Computed values

Within VASP (PBEsol with hybrid band edges), SnSe, doped with 10^19.6 cm⁻³ Na, grown at 625 °C with anion share 0.3 is found to have a base-10 logarithm of the hole concentration per cm³ of 19.59, a log10 of the number of compensating elementary charges per cm³ of 17.72, a log10 concentration at the solubility limit (at./cm³) of 20.08 and a supersaturation Δμ of -0.173 eV. Within HSE (33% exact exchange) defect energies in mass action, SnS:Na ([Na] = 10^18.8 cm⁻³, growth temperature 350 °C, anion share 1) is found to have a base-10 logarithm of the hole concentration per cm³ of 18.82, a log10 of the number of compensating elementary charges per cm³ of 12.73 and a supersaturation Δμ of -0.112 eV. Within our DFT code (r²SCAN), GaAs doped to 10^19.6 cm⁻³ with zinc, grown at 1000 °C in 10^−1 bar of hydrogen with the anion chemical potential a fraction 0.7 of the way from the anion-poor to the anion-rich limit, and subsequently annealed at 475 °C is found to have a base-10 logarithm of the hole concentration per cm³ of 19.60, a log10 concentration at the solubility limit (at./cm³) of 20.83 and a supersaturation Δμ of -0.762 eV. Within our DFT code (r²SCAN), BP, doped with 10^18.5 cm⁻³ Be, grown at 1100 °C with anion share 1 is found to have a base-10 logarithm of the hole concentration per cm³ of 18.27, a log10 of the number of compensating elementary charges per cm³ of 14.18, a log10 concentration at the solubility limit (at./cm³) of 18.22 and a supersaturation Δμ of 0.0939 eV. GaP:Be,N ([Be] = 10^15.4 cm⁻³, [N] = 10^18 cm⁻³) grown at 600 °C with anion share 0.7 was studied in VASP (PBEsol), where its base-10 logarithm of the hole concentration per cm³ equals 15.40 and its supersaturation Δμ equals 0.637 eV. Within our DFT code (r²SCAN), WSe2, doped with 10^20.55 cm⁻³ Nb, grown at 1100 °C with anion share 0.52 is found to have a base-10 logarithm of the hole concentration per cm³ of 20.55, a log10 concentration at the solubility limit (at./cm³) of 21.08 and a supersaturation Δμ of -0.359 eV. Within VASP (PBEsol with hybrid band edges), Ga-doped (10^15.2 cm⁻³) GeSi with x_Si = 10% and a growth temperature of 425 °C is found to have a base-10 logarithm of the hole concentration per cm³ of 15.20 and an acceptor binding energy of 0.0117 eV. Within VASP (PBEsol with hybrid band edges), Nb-doped (10^20.52 cm⁻³) MoS₂ alloyed with 15% MoSe₂ and grown at 1100 °C with an anion share of 0.8 is found to have a base-10 logarithm of the hole concentration per cm³ of 20.52, an acceptor binding energy of 0.173 eV and a supersaturation Δμ of -0.00809 eV. WS2, doped with 10^20.35 cm⁻³ Ta, grown at 900 °C with anion share 0.4 was studied in our DFT code (r²SCAN), where its base-10 logarithm of the hole concentration per cm³ equals 20.35 and its supersaturation Δμ equals -0.214 eV. Within HSE (25% exact exchange in Si, 33% in Ge) defect energies with mass action, silicon (dopant: boron, concentration: 10^19.5 atoms/cm³, growth temperature: 1200 °C) is found to have a base-10 logarithm of the hole concentration per cm³ of 19.50 and a supersaturation Δμ of -0.0864 eV. MoS2, doped with 10^20.7 cm⁻³ Nb, grown at 700 °C with anion share 0.1 was studied in our DFT code (r²SCAN), where its base-10 logarithm of the hole concentration per cm³ equals 20.70, its acceptor binding energy equals 0.0980 eV, its log10 concentration at the solubility limit (at./cm³) equals 19.91 and its supersaturation Δμ equals 0.400 eV. Within VASP (PBEsol with hybrid band edges), GaSb:Zn ([Zn] = 10^19.8 cm⁻³, growth temperature 695 °C, anion share 0.9) is found to have a base-10 logarithm of the hole concentration per cm³ of 19.80, an acceptor binding energy of 0.0107 eV and a supersaturation Δμ of -0.381 eV.